DFT results

## amorphous In-Zn oxide (In:Zn = 5:1), O atom (bonded to 3 In and 1 Zn; 3.88 Å from the defect) at an O vacancy with one H 4.1 Å away (charge +1; as H on metal; the missing O was bonded to 4 In; the metals nearest to the vacant site are In at 2.2 Å, In at 2.3 Å, In at 2.5 Å, In at 2.7 Å and Zn at 2.9 Å)
HSE06 on r2SCAN geometries results
remark: such values missed their lab check; a learned potential made the glass; the sign means little, as η is near 1
¹⁷O quadrupole coupling constant (C_Q): -2.66 MHz

## Cu3Al in Pmmn, orthorhombic, free-standing 0.84 nm thick (100) film, 4 atomic planes, setting with b longer than a, at 300 K, conduction along [001]
r2SCAN meta-GGA results
remark: not checked against measurements
width-normalized ballistic conductance: 9.66 G₀/nm
ballistic Landauer conductance per cross-sectional area G/A: 0.893 ×10¹⁵ S/m²
ballistic conductance per unit area relative to bulk: 0.946
bulk-normalized conductivity (CRTA, same τ as bulk): 0.903

## β-Si3N4 in P63/m, Mg on Si's site next to Si on N's site, charge -2, spin 1/2, on the N site with 3 Si at a mean 1.74 Å, about Cs symmetry, nucleus: Mg with 4 N at 1.89 to 2.29 Å and 1 Si at 2.46 Å, part of the defect, 2.46 Å from the atom with the most spin
HSE06 hybrid DFT results
remark: the isotropic part lacks core polarization
A_iso(²⁵Mg): -8.61 MHz
²⁵Mg axial hyperfine parameter b (A∥ = a + 2b): -2.54 MHz

## isolated Ni adatom on Rh(111) under 1.5% biaxial tensile strain
transition-state theory on RPBE with PBEsol's prefactor results
remark: not checked against measurements
hop frequency per pathway in the easiest direction at 25 °C: 7.1e+09 s⁻¹
hop frequency per pathway in the easiest direction at 100 °C: 2.4e+10 s⁻¹
hop frequency per pathway in the easiest direction at 250 °C: 9.2e+10 s⁻¹